| Crystal | System | Method | Remark | Stable charge across the gap of β-Ga2O3 [e] |
|---|---|---|---|---|
| O vacancy with added H and F near the interface of amorphous Al2O3 on β-Ga2O3(-201) | 1.1 Å from interface 1 on the β-Ga2O3 side | r2SCAN | one site in one model; shallow levels aren't counted; its depth differs with its charge | 2 |